Crystal  Symmetry  Functional  Computed smallest direct gap [eV]
AgIn2SbTe2  I-4m2  DFT-HSE06  0.50